chromium palladium selenide (CrPd5Se) (P4/mmm, tetragonal) by DFT-r2SCAN → net magnetic moment μ 0.0 μB/atom